Calculated properties

| Crystal | Symmetry | Case | Theory | Remark | γ_surf [J/m²] |
|---|---|---|---|---|---|
| Al2PtIrMg4(11-20) surface | No. 187 | 10.8 Å film | HSE06 hybrid DFT | doubtful: it includes the strain energy of another functional's geometry | 1.39 |